Computed values

* uncharged 180° domain wall in an SnS-type monolayer of Sn2SeTe (Sn and Se above, Sn and Te below), initialized with the wall between two rows, supercell of 10 cells with two walls: DFT-LDA (remark: not checked against measurements; the walls overlap; the wall may be at a saddle, and functionals differ widely) wall energy (negative if stripes are preferred) 8.82 meV/Å, peak polar displacement between the walls as a share of the uniform layer's 0.89
* uncharged 180° domain wall in a CuInP2S6-type monolayer of CuGaP2S6, started between two rows of mobile ions, two walls per 2 cells: DFT (PBEsol) (remark: not checked against measurements; the wall may be at a saddle, and functionals differ widely) wall energy (negative if stripes are preferred) -7.85 meV/Å, peak polar displacement between the walls as a share of the uniform layer's 1.02